Calculated properties

A Te-for-As substitution (site 3 of 3) in In₃Al₄P₄As₃ (Cm, no. 8) (1 in 9) was studied in GGA-PBE, where its lattice constant a equals 7.117 Å, its lattice constant b equals 4.112 Å, its lattice constant c equals 23.71 Å, its mean distance from the doped site to its 4 nearest neighbours equals 2.734 Å and its change in volume per atom equals 1.583 %.
An As-for-Ge substitution (next to 4 Si) in ordered Sn₀.₁Si₀.₄Ge₀.₅ (Cm, no. 8) (1 in 15) was studied in GGA-PBEsol, where its lattice constant a equals 6.904 Å, its lattice constant c equals 4.018 Å, its mean distance from the doped site to its 4 nearest neighbours equals 2.455 Å and its change in volume per atom equals 0.061 %.